Computed values

According to PBEsol on HSE06 geometries, Ta_{Ga} in zinc blende gallium monoarsenide in F-43m, #216 (charge +1, spin 1/2, about D2d symmetry, nucleus: As with 4 Ga at 2.45 to 2.46 Å, 4.7 Å from the atom with the most spin, mean of 8 alike) (remark: the isotropic part lacks core polarization; in a test radical the isotropic part was over 25% off the all-electron value) has an isotropic ⁷⁵As hyperfine coupling a of 1.96 MHz and an axial ⁷⁵As hyperfine coupling b (A∥ = a + 2b) of 0.76 MHz.